crystal	symmetry	system	functional	remark	hole effective mass (harmonic mean over directions) [m₀]
orthorhombic GeIPSn	Pmn21, No. 31	-	LDA	-	0.704
TiGeN2O	Cc	-	PBE	-	1.936
monoclinic AlCu2InO4	C2/m, No. 12	-	PBE	doubtful	2.946
MgZnI4	P2/m	sheet, 2 layers	PBEsol+D3(BJ)	-	0.496